Simulation summary

[HSE06+D3] monoclinic CdPSe2S [C2/m], isolated sheet, 2 monolayers: computed bandgap = 2.47 eV